Crystal & Space group & System & Theory & Film's refractive index n at 257 nm & Film's extinction coefficient k at 257 nm \\
\hline
Na$_3$Cu$_2$FeO$_6$ & C2/m, no. 12 & gap: HSE06, wavelength: 257, period: 104, width: 31, height: 155 & r2SCAN+U with the gap of HSE06, with independent particles & 1.31 & 1.12 \\